Computed values

At the rVV10 level, uvarovite garnet Ca3Cr2Si3O12 shows a spin moment of Cr of 2.38 μB.

According to PBE+D3, rhombohedral barium chromate(V) (R-3m, #166) has a spin moment of Cr of 0.72 μB.

According to r2SCAN+D3, hexagonal chromium(I) hydride has a spin moment of Cr of 2.23 μB.

According to r2SCAN+D3, rhombohedral scandium chromium oxide (Sc3CrO6) (R-3, #148) has a spin moment of Cr of 2.42 μB.